Simulation summary

Ga₄AlBN₆ in R3, +1% uniaxial strain parallel to [0001] / DFT (PBEsol) / lowest optical phonon frequency at Γ (imaginary shown as negative): 159.3 1/cm / average high-frequency dielectric constant: 5.622 / static refractive index n(0) averaged over directions: 2.371 / refractive index difference n_e − n_o: 0.081
Re₃Si in Pm-3n / r2SCAN meta-GGA / lowest optical phonon frequency at Γ (imaginary shown as negative): -65.02 1/cm